We ran r²SCAN on the AlGa$_3$Sc$_2$N$_6$(100) surface (C2/m) (4.5 Å film) and found that its conduction band minimum below the vacuum level is 2.8 eV.